DFT results

r2SCAN gives the oxygen vacancy with an added fluorine atom near the interface of monoclinic HfO2(001) deposited on amorphous SiO2 (distance to interface 1 = 1.5 Å, in m-HfO2) (remark: one site in one model; the same calculation in HSE06 missed its lab check) a defect level (+1/-1) measured from the valence band edge of monoclinic HfO2 of 4.09 eV.